First-principles data

orthorhombic NiCu3 (001) in Pmmm, a half-occupied layer of Cu termination above Cu and Ni / r²SCAN / work function: 4.34 eV
orthorhombic Y2IrPtIn4 (100) in Amm2, a half-occupied layer of In termination above YPt / r²SCAN / work function: 4.11 eV
tetragonal La3Ni2P2N3 (001) in I4/mmm, N termination above La / r²SCAN / work function: 1.97 eV
tetragonal Ca2Ir3PdGa4 (101) in P-4m2, PdGa termination above IrGa / r²SCAN / work function: 4.61 eV
tetragonal Dy2Pd2In (110) in P4/mbm, a half-occupied layer of Dy termination above 2 In / r²SCAN / work function: 3.83 eV
orthorhombic SrMg2Au (001) in Cmcm, Mg termination above SrAu / r²SCAN / work function: 3.28 eV
orthorhombic Ti3Ga2Al (110) in Cmmm, Ti termination above Ga, Ti and Ga / r²SCAN / work function: 3.29 eV
orthorhombic Y3AlC3 (101) in Pmma, Y termination above Al / r2SCAN+rVV10 / work function: 3.45 eV
monoclinic Ca2BiPtO6 (001) in P21/c, 2 O termination above BiPt / r²SCAN / work function: 5.24 eV
hexagonal ScRuSi (11-21) in P-62m, 2 Si termination above 2 Sc / r²SCAN / work function: 4.01 eV
orthorhombic YZn3 (101) in Pnma, Zn termination above Y / r²SCAN / work function: 3.66 eV
tetragonal LaIr4B4 (100) in P42/n, La termination above Ir / r²SCAN / work function: 2.32 eV
monoclinic ordered BaTe0.5Se2.5 (110) in Cm, BaSe2 termination above Te / r2SCAN+rVV10 / work function: 4.35 eV
CrB-type SrGe (001) in Cmcm, SrGe termination above SrGe / r²SCAN / work function: 2.79 eV
tetragonal CaAu4Al8Si (103) in P4mm, Al termination above Al and Si / r²SCAN / work function: 4.24 eV
monoclinic Fe5Ni7 (31-2) in C2/m, Fe5Ni7 termination above Fe5Ni7 / r²SCAN / work function: 4.90 eV